Calculated properties

Crystal	Symmetry	System	Theory	Result
CsBeVO₄	F-43m, #216	-	DFT (r2SCAN)	V/N 16.4 Å³ per atom
Sc₂Fe₃Co	Cmcm, #63	-	DFT (r2SCAN)	mean energy for a set of vacant lattice sites 2.79 eV
Ti₄NbN₅	P6₃/mmc, #194	Hᵢ defect	DFT (r2SCAN)	net cell magnetic moment change ΔM for one added H atom 0.00 μ_B
Ag₂₀Bi₃RhF₃₂	I-42m, #121	(100) facet	DFT (r2SCAN)	specific surface energy 0.42 J/m²
Ti3B8O6N8	P-1	neutral N vacancy, N-rich	DFT (r2SCAN)	formation energy E_f 5.22 eV
GaSeBr	P3m1, #156	(10-12) facet	r2SCAN+D4	specific surface energy 0.34 J/m²
LiCuSi₂B₁₂	R3m, #160	(11-20) facet	DFT (r2SCAN)	specific surface energy 2.00 J/m²
BiTa₇V₇TcO₄₀	Cm, #8	-	r2SCANh	calculated Eg 2.73 eV